## KRbNa2Cd2Te4 (C222)
r²SCAN results
mean atomic volume: 34.6 Å³ per atom